At the r2SCAN+rVV10 level, C$_8$H$_4$Cl$_2$CuN$_2$S$_4$ in C2/m shows a DOS(E$_F$) of 0.21 per eV per atom.
At the r2SCAN level, Co$_3$Mn in Pmmn shows a DOS(E$_F$) of 0.86 per eV per atom.